Simulation summary

According to rev-vdW-DF2, SiFCH3 adsorbed on Si-terminated hexagonal MoSi2(10-11) has a shortest Si-Si bond length at the adsorbate/surface interface of 2.47 Å, a shortest adsorbate-to-substrate Si–Mo bond distance of 2.48 Å, an intramolecular C–H bond length of the adsorbed species of 1.10 Å, an intramolecular C–Si bond length of the adsorbed species of 1.87 Å and an intramolecular Si–F bond length of the adsorbed species of 1.63 Å.